We ran transition-state theory on optB88-vdW//r²SCAN+rVV10 on tetrakis(dimethylamido)hafnium adsorbed on a full inhibitor layer of dichlorodimethylsilane (bound by SiMe2Cl2 + H* → SiC2H6Cl* + HCl; 2.8 per nm²) on amorphous SiO2 with 4.1 OH per nm² (1.45 nm² cell, gas at 10 Pa) (remark: not checked against measurements; one patch of a glass that a learned potential made; the slab has a lower form; with estimated vibrations) and found that its base-10 logarithm of the equilibrium fractional coverage of the intact adsorbate at 250 °C, without reactions is -7.2.